DFT results

MoCr₄(100) surface (space group I4/m, tetragonal), d_slab = 12.9 Å
functional: r2SCAN+rVV10
work function: 4.48 eV

Y2PdGe (space group Amm2), (010) surface, 7.7 Å film
functional: PBEsol
work function: 3.39 eV

Ge2Te2S (space group Cmc21), (100) surface, 3.8 Å film
functional: r2SCAN
remark: doubtful
work function: 5.12 eV

Zr5Ru (space group C2/m), (100) surface, 5.1 Å film
functional: optB88-vdW
work function: 3.00 eV

Hf₂TiN₃(100) surface (space group P2₁/m, monoclinic), d_slab = 5.4 Å
functional: r2SCAN
work function: 3.89 eV

MoMnIrSi (space group F-43m), (110) surface, 8.4 Å film
functional: r2SCAN
remark: doubtful
work function: 4.59 eV

Mg2Zn2Al, (100) film, about 13 Å thick (on the ordered crystal's own axes), with Ca for the outermost Mg
functional: mBEEF
work function: 2.91 eV

Hf₆In₅Sb(010) surface (space group Cmmm, orthorhombic), d_slab = 13.2 Å
functional: AM05
work function: 3.57 eV

Hf₃Pt₂PdZnIn₂, slab model of the (010) surface, ~13 Å slab cut parallel to {10-10} of the hexagonal parent structure, with Al occupying the outermost In sites
functional: r2SCAN
work function: 4.20 eV

Ti6CBi2 (space group I4/mmm), (101) surface, 19.4 Å film
functional: SOGGA
work function: 3.90 eV

Pd₃Ag₂Sn(010) surface (space group Cmmm, orthorhombic), d_slab = 6.1 Å
functional: vdW-DF
work function: 4.32 eV

Nb₆WRh(100) surface (space group I4/mmm, tetragonal), d_slab = 4.6 Å
functional: HSE12
work function: 4.37 eV